Computed values

## NaLaTi2O6 (sodium lanthanum titanate) [P4/mmm, #123], uniaxial ε_[010] = +2.4%, ε_⊥ = 0
rVV10+U results
calculated lowest direct bandgap: 2.844 eV

## CdPbAsCl [P3m1], at 1.5 GPa
rev-vdW-DF2 results
mean atomic volume: 26.1 Å³/atom

## ordered Cd0.5Zn0.5S [Cm, #8], applied [100]–[010] shear of +1.8%
DFT (PBEsol) results
calculated lowest direct bandgap: 1.420 eV

## SbVSe4 [P-6m2, #187]
PBE+D3(BJ) results
mean atomic volume: 22.3 Å³/atom

## GaSe, sheet
DFT (r2SCAN) results
softest optical mode frequency at q = 0 (negative if unstable): 58.74 cm⁻¹

## Pd2TeSeS2, sheet, +2% biaxial strain in its plane
DFT (r2SCAN) results
remark: doubtful: it includes the strain energy of another functional's geometry
strain energy per atom: 13.27 meV/atom

## ordered NiGe0.25Si0.75 [Pm, #6]
DFT (PBE) results
mean atomic volume: 12.6 Å³/atom

## Fe2CuSr3O6 [P4/mmm, #123]
DFT (PBE) results
DOS near E_F (about ±0.4 eV): 0.426 states/eV per atom
spin polarisation near the Fermi level: -58.94 %
highest spin moment of any atom: 2.727 Bohr magnetons

## MgCdSn2O6 [R3], +4.5% uniaxial strain along [0001], other dimensions held
HSE06@PBE results
calculated lowest direct bandgap: 3.263 eV

## ZnO (zinc oxide) [P63mc, #186]
SevenNet-l3i5 (machine-learned potential) results
K_0: 134 GPa
measured: ZnO (wurtzite, P63mc): bulk modulus 143 GPa

## HSnPS3, free-standing 2D crystal
DFT (PBEsol) results
electron affinity: 3.70 eV

## Nb2Ni2Mn2O9 [P-3c1, #165]
DFT (r2SCAN) results
highest spin moment of any atom: 4.440 Bohr magnetons

## Hf4CN3 [Pm-3m], on the lattice of Nb4CN3
AM05 results
DOS near E_F (about ±0.2 eV): 0.251 states/eV per atom

## Zr2HfSe6 [C2/m, #12], +0.8% strain applied along the [100] axis
SevenNet-l3i5+D3(BJ) (machine-learned potential) results
mean atomic volume: 24.8 Å³/atom

## Sb2MnFeO6 [R3, #146]
DFT (PBEsol) results
remark: not the ground state
mean atomic volume: 11.9 Å³/atom

## Pb2RbPBr2 [P-6m2, #187], biaxially strained by -2% in the (0001) plane
DFT (PBE) results
ε_⊥ (normal to the (0001) plane): 1.276 %